RPBE on r2SCAN+rVV10 geometries predicts that a shorted capacitor of polar (Pca21) Hf0.5Zr0.5O2 (001) between Ti-ended TiN(111) electrodes (8 cation planes thick, ordered alloy, rock-salt TiN strained to fit the film, single domain, polarization counted from cubic fluorite, with Ga in place of all the outermost cations and 1/2 O removed for each outermost cation at its top interface, polarized away from the top interface) (remark: not checked against measurements; an interface reacted; the film became distorted at an interface) has an out-of-plane electric field in the film (negative when opposite to the polarization) of -9.6 MV/cm.

RPBE on r2SCAN+rVV10 geometries predicts that a ferroelectric o-phase (Pca21) ZrO$_{2}$ (001) layer between two grounded Mo (110) contacts (8 cation planes thick, bcc Mo strained to fit the film, abrupt single-domain model, polarization counted from cubic fluorite, with 1/2 N added for each outermost cation at its top interface, polarized away from the top interface) (remark: not checked against measurements) has an out-of-plane electric field in the film (negative when opposite to the polarization) of -0.3 MV/cm.

PBEsol on r2SCAN+rVV10 geometries predicts that the MoN(0001)/w-ZnO(0001)/MoN(0001) junction in short circuit with Mo termination of both electrodes (8 cation planes thick, NiAs-type MoN strained to fit the film, single domain) (remark: not checked against measurements; an interface reacted; a band edge is near the Fermi level in r2SCAN+rVV10, so carriers may spill into the film) has an out-of-plane electric field in the film (negative when opposite to the polarization) of -1.4 MV/cm.

RPBE on r2SCAN+rVV10 geometries gives a capacitor at V = 0 (film: wurtzite AlN (0001), both electrodes: TiN (111) with Ti termination) (8 cation planes thick, rock-salt TiN strained to fit the film, abrupt single-domain model, with 1/3 N added for each outermost cation at its top interface, polarized away from the top interface) (remark: not checked against measurements) an out-of-plane electric field in the film (negative when opposite to the polarization) of -2.4 MV/cm.

TASK on r2SCAN+rVV10 geometries gives a short-circuited Pt(111)/wurtzite AlN(0001)/Pt(111) capacitor (8 cation planes thick, fcc Pt strained to fit the film, abrupt single-domain model, with 1/3 H added for each outermost cation at its top interface, polarized toward the top interface) (remark: not checked against measurements; an electrode reconstructed) an out-of-plane electric field in the film (negative when opposite to the polarization) of -0.7 MV/cm.

LDA on r2SCAN+rVV10 geometries predicts that tetragonal-phase (P4mm) PbTiO$_{3}$(001) with RuO$_{2}$-terminated SrRuO$_{3}$(001) top and bottom contacts shorted together (17 cation monolayers, PbO terminal planes, cubic perovskite SrRuO$_{3}$ electrodes strained in-plane to the film, atomically sharp single-domain model, top-interface terminal cations all replaced by Ca, polarization directed toward the top interface) (remark: not checked against measurements; sensitive to spin; a band edge is near the Fermi level in r2SCAN+rVV10, so carriers may spill into the film) has an out-of-plane electric field in the film (negative when opposite to the polarization) of -3.4 MV/cm.

RPBE on r2SCAN+rVV10 geometries gives a short-circuited Mo(110)/wurtzite Al$_{0.67}$Sc$_{0.33}$N(0001)/Mo(110) capacitor (8 cation planes thick, ordered alloy with zigzag chains of the rarer cation, bcc Mo strained to fit the film, abrupt single-domain model, with 1/3 N removed and 1/3 O added for each outermost cation at its top interface, polarized away from the top interface) (remark: not checked against measurements) an out-of-plane electric field in the film (negative when opposite to the polarization) of 2.0 MV/cm.

r2SCAN+rVV10 gives a capacitor at V = 0 (film: wurtzite Al$_{0.67}$Sc$_{0.33}$N (0001), both electrodes: TiN (111) with Ti termination) (8 cation planes thick, ordered alloy with zigzag chains of the rarer cation, rock-salt TiN strained to fit the film, abrupt single-domain model, with 1/3 H added for each outermost cation at its top interface, polarized toward the top interface) (remark: not checked against measurements; the electrode is strained by up to 5.6%) an out-of-plane electric field in the film (negative when opposite to the polarization) of 4.3 MV/cm.